With transition-state theory on rev-vdW-DF2//r2SCAN+rVV10, we obtain for the reaction Ta(NMe2)5 → Ta(NMe2)4* + NMe2* (Ta(NMe2)5 = pentakis(dimethylamido)tantalum) at a full inhibitor layer of aniline (bound by aniline → C6H6N* + ½ H2; 2.7 per nm²) on clean (110) surface of tungsten (surface cell area 1.48 nm², p = 10 Pa) (remark: not checked against measurements; a product has no bond to the surface, and might desorb; with estimated vibrations) a log10 of the net turnover frequency in s⁻¹ at 150 °C, neglecting competing reactions of -28.3, a log10 of the net turnover frequency in s⁻¹ at 250 °C, neglecting competing reactions of -24.1 and a log10 of the net turnover frequency in s⁻¹ at 350 °C, neglecting competing reactions of -21.8.

With transition-state theory on optB88-vdW//r2SCAN+rVV10, we obtain for the reaction Si(NCO)4 → SiC4N4O4(CH3)* (in which the surface's Si-C bond parts, with what it took from the surface in brackets) on model SiOCH: methylated a-SiO2, 2.8 Si-CH3 nm⁻², 1.4 OH nm⁻² (surface cell area 1.45 nm², p = 10 Pa) (remark: r2SCAN+rVV10 missed its lab check on sticking probabilities; one patch of a glass that a learned potential made; the slab may have a lower form; with estimated vibrations) a log10 of the net turnover frequency in s⁻¹ at 150 °C, neglecting competing reactions of -23.7, a log10 of the net turnover frequency in s⁻¹ at 250 °C, neglecting competing reactions of -19.7, a log10 of the net turnover frequency in s⁻¹ at 350 °C, neglecting competing reactions of -17.0 and a log10 of the net turnover frequency in s⁻¹ at 450 °C, neglecting competing reactions of -15.0.

With transition-state theory on r2SCAN+rVV10, we obtain for the reaction C7H18NSi* + H2O → SiMe3(NEt2) + OH* at a full inhibitor layer of (diethylamino)trimethylsilane (bound by SiMe3(NEt2) → SiC7H18N* + ½ H2; 1.9 per nm²) on bare Ru(0001) (1.57 nm² cell, gas at 10 Pa) (remark: this method missed its lab check on layers' densities and losses; includes a rearrangement of the surface; other bonds change too; the loss may only thin the layer) a log10 of the net turnover frequency in s⁻¹ at 150 °C, neglecting competing reactions of -4.3, a log10 of the net turnover frequency in s⁻¹ at 250 °C, neglecting competing reactions of -3.3, a log10 of the net turnover frequency in s⁻¹ at 350 °C, neglecting competing reactions of -2.5 and a log10 of the net turnover frequency in s⁻¹ at 450 °C, neglecting competing reactions of -2.0.

Calculations on the reaction Mo(C6H6)2 → C12H11Mo* + H* (by C-H scission, on the surface's metal atoms) on bare cubic TaN(100), distorted (1.54 nm² cell, gas at 10 Pa) with transition-state theory on r2SCAN+rVV10 (remark: this method missed its lab check on sticking probabilities; a lower, reacted state exists; a structure isn't fully relaxed; the ideal slab's distortion is peculiar to this cell; the saddle may be that of another motion; with estimated vibrations) yield a log10 of the net turnover frequency in s⁻¹ at 150 °C, neglecting competing reactions of -9.7, a log10 of the net turnover frequency in s⁻¹ at 250 °C, neglecting competing reactions of -7.2, a log10 of the net turnover frequency in s⁻¹ at 350 °C, neglecting competing reactions of -6.2 and a log10 of the net turnover frequency in s⁻¹ at 450 °C, neglecting competing reactions of -5.4.